Simulation summary

At the r2SCAN+D3(BJ) level, SbAlP₂ [P4̄m2] shows a V/N of 24 Å^3/atom.